Simulation summary

Within ωB97M-V//ωB97X-D3(BJ), the gas-phase dissociative ionization e⁻ + BH2(tBu) → BH(tBu)⁺ (rearranged) + H + 2 e⁻ (remark: not checked against measurements) is found to have a thermochemical threshold Eth(0 K) of 10.17 eV.
Within r²SCAN-D4//ωB97X-D3(BJ), the gas-phase ion-pair dissociation e⁻ + SiClBrI → SiClI⁺ + Br⁻ + e⁻ (remark: not checked against measurements) is found to have a thermochemical threshold Eth(0 K) of 8.04 eV.
Within PBE0-D3(BJ)//ωB97X-D3(BJ), the gas-phase dissociative electron attachment e⁻ + Sn(nBu)Cl3 → Sn(nBu)Cl2 + Cl⁻ (remark: not checked against measurements) is found to have a thermochemical threshold Eth(0 K) of 0.20 eV.
Within ωB97M-V//ωB97X-D3(BJ), the gas-phase ion-pair dissociation e⁻ + MoCl2Br2 → MoCl2Br⁺ + Br⁻ + e⁻ (remark: not checked against measurements) is found to have a thermochemical threshold Eth(0 K) of 8.40 eV.